diamond(100)-(2×1), with one H on each dimer atom, after replacing 7.9 H per nm² by Br, in-plane supercell area: 1.01 nm2 | r²SCAN+rVV10 (remark: from a provisional projection) | mean ICOHP per Br–C bond, added Br with 1 C neighbours: -6.61 eV | mean BO(Br–C) by ICOBI, added Br bonded to 1 C: 0.94